First-principles data

| Compound | Symmetry | Functional | Bulk resistivity at room temperature [μΩ cm] |
|---|---|---|---|
| tetragonal Zn2LaSi2 | P4/mmm | DFT (PBEsol) | 14.7 |